Crystal	Case	Theory	Remark	Result
amorphous In-Ga-Zn oxide (In:Ga:Zn = 2:3:1)	nearest metal to an H on metal at an O vacancy holding one H (charge -1; with two electrons trapped on metals)	HSE06 ΔSCF on r2SCAN geometries	not checked against measurements; a learned potential made the glass; some sites may ionize in a larger cell; some sites include a lasting rearrangement of the glass; most sites are probably less stable than at charge +1	1σ scatter in ΔEB(Zn 2p) over 4 sites where the atom is Zn 0.40 eV
underdense amorphous InGaZnO4 of density 4.75 g/cm³	metal with a share of the trapped electrons at interstitial H (charge -1; with two electrons trapped on metals)	HSE06 ΔSCF on r2SCAN geometries	not checked against measurements; a learned potential made the glass; some sites may ionize in a larger cell; some sites aren't minima in HSE06; some sites include a lasting rearrangement of the glass; most sites are probably less stable than at charge +1	1σ scatter in ΔEB(Zn 2p) over 8 sites where the atom is Zn 0.25 eV